{"compound": "CrLiSe2", "space_group": "No. 186", "method": "a test of r2SCAN's magnetic order (no splitting calculated)", "average altermagnetic spin splitting (HSE06) [eV]": 0.000}
{"compound": "NbI3", "space_group": "No. 193", "method": "a test of r2SCAN+rVV10's magnetic order (no splitting calculated)", "average altermagnetic spin splitting (HSE06) [eV]": 0.000}
{"compound": "NiFeO5As", "space_group": "No. 15", "method": "a study of an altermagnet's splitting in HSE06 (with r2SCAN+U's k-mesh correction)", "remark": "from a coarse k-mesh", "average altermagnetic spin splitting (HSE06) [eV]": 0.098}
{"compound": "cubic perovskite CoCaH3", "method": "a test of r2SCAN's magnetic order (no splitting calculated)", "average altermagnetic spin splitting (HSE06) [eV]": 0.000}
{"compound": "CrMn2I6", "space_group": "No. 14", "method": "a study of an altermagnet's splitting in HSE06 (with r2SCAN+U+rVV10's k-mesh correction)", "average altermagnetic spin splitting (HSE06) [eV]": 0.042}
{"compound": "Ni2La2O5", "space_group": "No. 15", "method": "a study of an altermagnet's splitting in HSE06 (with r2SCAN+U's k-mesh correction)", "average altermagnetic spin splitting (HSE06) [eV]": 0.028}
{"compound": "CrCo2Br6", "space_group": "No. 58", "method": "a study of an altermagnet's splitting in HSE06 (with r2SCAN+U+rVV10's k-mesh correction)", "remark": "from a coarse k-mesh", "average altermagnetic spin splitting (HSE06) [eV]": 0.130}
{"compound": "VOBr2", "space_group": "No. 15", "method": "a test of r2SCAN+U+rVV10's magnetic order (no splitting calculated)", "average altermagnetic spin splitting (HSE06) [eV]": 0.000}
{"compound": "ordered CoI0.5Cl1.5", "space_group": "No. 5", "method": "a study of an altermagnet's splitting in HSE06 (with r2SCAN's k-mesh correction)", "remark": "from a coarse k-mesh", "average altermagnetic spin splitting (HSE06) [eV]": 0.064}
{"compound": "MnCuBaO3", "space_group": "No. 15", "method": "a test of r2SCAN's magnetic order (no splitting calculated)", "average altermagnetic spin splitting (HSE06) [eV]": 0.000}
{"compound": "FeF3", "space_group": "P6322", "method": "a study of an altermagnet's splitting in HSE06 (with r2SCAN+U's k-mesh correction)", "remark": "from a coarse k-mesh", "average altermagnetic spin splitting (HSE06) [eV]": 0.059}
{"compound": "AlAgCsF6", "space_group": "No. 15", "method": "a study of an altermagnet's splitting in HSE06 (with r2SCAN's k-mesh correction)", "remark": "from a coarse k-mesh", "average altermagnetic spin splitting (HSE06) [eV]": 0.018}
{"compound": "CoGaS2Cl", "space_group": "C222", "method": "a test of r2SCAN's magnetic order (no splitting calculated)", "average altermagnetic spin splitting (HSE06) [eV]": 0.000}
{"compound": "KMnCl3", "space_group": "Pnma", "method": "a study of an altermagnet's splitting in HSE06 (with r2SCAN+U's k-mesh correction)", "average altermagnetic spin splitting (HSE06) [eV]": 0.006}
{"compound": "ZnFe2Na4As4", "space_group": "No. 121", "method": "a study of an altermagnet's splitting in HSE06 (with r2SCAN+rVV10's k-mesh correction)", "remark": "from a coarse k-mesh", "average altermagnetic spin splitting (HSE06) [eV]": 0.126}
{"compound": "Sr2FeInO5", "space_group": "Ima2", "method": "a study of an altermagnet's splitting in HSE06 (with r2SCAN's k-mesh correction)", "remark": "from a coarse k-mesh", "average altermagnetic spin splitting (HSE06) [eV]": 0.002}